Computed values

compound	space group	system	functional	remark	substitution energy [eV]
Al6Ge5	R-3c	silicon replacing aluminum, 1 out of 24	r²SCAN+rVV10	doubtful	1.2